DFT results

A free-standing 0.56 nm diameter [100] nanowire of Al1 Mo3 in Pm-3n (modeled as a periodic Al₂Mo₆ cell of 8 atoms) was studied in r2SCAN, where its average bond length change upon relaxation from the ideal cut equals -4.4 % and its max. NW cross-sectional width (nucleus to nucleus) equals 4.3 Å. The reaction Si-C + HBr → Si-Br + H-C of one molecule with one Si-C bond in OSG (SiCOH) with a Si-CH₂-Si to Si-O-Si ratio of 1:3 (Si₃₂C₁₆O₄₈H₃₂ cell) (scissile bond of 1.87 Å chosen to give a low-energy transition structure, attacked Si center bearing 2 O and 2 C, departing C bearing 2 H and 2 Si, angled 108°, 108° and 120° from that bond) was studied in PBE0-D3(BJ) on r²SCAN+rVV10 geometries (remark: barely checked against measurements; the glass is a bond-switching model; probably about 0.2 eV too low, to judge by coupled cluster on molecules), where its energy of the activated complex relative to the free gas and the bare glass equals 0.98 eV and its barrier to reaction from the molecule's energetically most favourable state beside the bond equals 1.18 eV.